reaction Ir(MeCp)(cod)* → Ir(cod)* + (MeCp)* on Ir(111) precovered with 7.4 O per nm², 1.61 nm² cell, cod: 1,5-cyclooctadiene; harmonic transition-state theory on RPBE//rev-vdW-DF2 (remark: includes a transfer of charge that depends on the cell, and is probably overstated; DFT didn't follow the whole path; may be too fast, as any rise to the separated fragments isn't counted; the reactant is unbound in this method, so this means little); log10 of the forward rate constant in s⁻¹ (200 °C) -6.1; log10 of the forward rate constant in s⁻¹ (300 °C) -2.8; log10 of the forward rate constant in s⁻¹ (400 °C) -0.5
reaction Rh(MeCp)(chd)* + O* → Rh(cyclo[CH2CHCHCHCHCH])(MeCp)* + OH* on Rh(100), chd: 1,3-cyclohexadiene; harmonic transition-state theory on r2SCAN+rVV10//rev-vdW-DF2 (remark: the same calculation in rev-vdW-DF2 missed its lab check on barriers; an adsorbed state has a lower form, perhaps behind a barrier; a lower minimum lies just before the saddle); log10 of the forward rate constant in s⁻¹ (200 °C, per site at unit coverages) 13.0; log10 of the forward rate constant in s⁻¹ (300 °C, per site at unit coverages) 13.1; log10 of the forward rate constant in s⁻¹ (400 °C, per site at unit coverages) 13.1
formation of Al(CH$_{3}$)$_{2}$* and CH$_{3}$* from Al(CH$_{3}$)$_{3}$* on molybdenum (321) precovered with N(CH$_{3}$)$_{2}$ at an areal density of 3.6 × 10¹⁴ cm⁻², 1.11 nm² cell; harmonic transition-state theory on r2SCAN+rVV10//rev-vdW-DF2 (remark: the same calculation in rev-vdW-DF2 missed its lab check on clean surfaces' barriers; the layer rearranges into a higher form than its reference, and a lower one may exist; an adsorbed state may be short-lived; it may split as it lands; may be too fast, as any rise to the separated fragments isn't counted); log10 of the forward rate constant in s⁻¹ (200 °C) 12.4; log10 of the forward rate constant in s⁻¹ (300 °C) 12.5; log10 of the forward rate constant in s⁻¹ (400 °C) 12.6
reaction Ru(EtCp)(dmpd)* → Ru(CH3C(CH)CHC(CH2)CH3)(EtCp)* + H* on Ru(10-15) precovered with 5.9 O per nm², 1.69 nm² cell, dmpd: 2,4-dimethylpentadienyl; harmonic transition-state theory on r2SCAN+rVV10//rev-vdW-DF2 (remark: the same calculation in rev-vdW-DF2 missed its lab check on clean surfaces' barriers; the layer rearranges into a higher form than its reference, and a lower one may exist; the search may have missed a lower arrangement of the layer; may be too fast, as any rise to the separated fragments isn't counted); log10 of the forward rate constant in s⁻¹ (200 °C) 8.3; log10 of the forward rate constant in s⁻¹ (300 °C) 9.1; log10 of the forward rate constant in s⁻¹ (400 °C) 9.8; log10 of the reaction probability per collision from the gas (300 °C, if the layer doesn't block it) 0.0